Calculated properties

InCoTiS$_{3}$ (space group P2$_{1}$/m), neutral Co-site vacancy (V$_{Co}$), 36-atom cell
functional: r2SCAN meta-GGA
average nearest-neighbor outward relaxation at the defect site: 0.037 Å
maximum host-atom displacement: 0.379 Å

ordered Hf$_{0.2}$Zr$_{0.8}$N (space group I4/mmm), Nb replacing Zr (Nb$_{Zr}$) (site 2 of 2), 12.5% Nb
functional: mBEEF
electronic DOS in a window of about ±0.4 eV centered on the Fermi energy: 0.338 states/eV per atom

tetragonal perovskite potassium manganese trifluoride (space group I4/mcm), Au replacing Mn (Au$_{Mn}$), 1 in 8
functional: LDA+U
total spin magnetic moment of the cell: 4 μ_B
max. atomic spin moment m$_{s}$: 4.177 μ_B

Rh$_{2}$NiAl (space group Fm$\bar{3}$m), Cu replacing Ni (Cu$_{Ni}$), 1 in 8
functional: DFT (PBEsol)
electronic DOS in a window of about ±0.4 eV centered on the Fermi energy: 1.040 states/eV per atom
spin polarization ratio near the Fermi energy: -34.76 %
total spin magnetic moment of the cell: 11.92 μ_B
max. atomic spin moment m$_{s}$: 0.843 μ_B

ordered Hg$_{0.125}$Zn$_{0.875}$Se$_{0.125}$Te$_{0.875}$ (space group Pm)
functional: MGGAC
computed widest band gap in the vicinity of the Fermi level: 1.705 eV
computed gap between the highest occupied and lowest unoccupied levels: 1.705 eV

Sr2Cu2SSeF2 (space group P4mm), neutral S-on-Cu antisite, 32-atom cell, from the pure elements
functional: DFT (PBEsol)
formation enthalpy: 1.69 eV

manganese aluminum (MnAl), thin film exposing the (100) face, about 8 Å thick (on the ordered crystal's own axes), with In for the outermost Al
functional: optB86b-vdW+SOC
electronic DOS in a window of about ±0.2 eV centered on the Fermi energy: 0.757 states/eV per atom
max. atomic spin moment m$_{s}$: 2.378 μ_B
max. abs. orbital moment on a single atom: 0.021 μ_B

Hf2Si (space group P-62m)
functional: HSE06 hybrid DFT
electronic DOS in a window of about ±0.2 eV centered on the Fermi energy: 0.291 states/eV per atom

YTiF6 (space group Fm-3m)
functional: DFT (PBEsol)
volume: 17.5 Å^3/atom

AuCu$_{2}$In$_{4}$ (space group C2/m), (1 0 0) surface plane, 7.1 Å film
functional: DFT (PBEsol)
E$_{surf}$: 0.95 J/m^2

Sc$_{8}$C$_{4}$N (space group R$\bar{3}$m), O replacing N (O$_{N}$), 1 in 4
functional: HLE17
remark: doubtful: the average over energy may be far from the value at the Fermi level itself, and can even change the other way
electronic DOS in a window of about ±0.4 eV centered on the Fermi energy: 0.603 states/eV per atom

CaMg2Y3 (space group P4/mmm), (110) surface, 10.6 Å film
functional: HSE06 hybrid DFT
remark: doubtful: it includes the strain energy of another functional's geometry
E$_{surf}$: 0.88 J/m^2

La$_{10}$Co$_{2}$InSn (space group I4/mmm)
functional: SevenNet-l3i5 (machine-learned potential)
formation energy: -0.30 eV atom⁻¹

TaMo$_{3}$ (space group C2/m)
functional: vdW-DF3-opt2
remark: doubtful: it includes the strain energy of another functional's geometry
formation energy: -0.12 eV atom⁻¹

β-LiSn, (0 0 1) surface plane, 10.7 Å film
functional: r2SCAN meta-GGA
E$_{surf}$: 0.67 J/m^2

Y4SiPTe2 (space group P2/m, No. 10), point defect Sn_Si, sublattice concentration 1/4
functional: r2SCAN meta-GGA
electronic DOS in a window of about ±0.4 eV centered on the Fermi energy: 0.277 states/eV per atom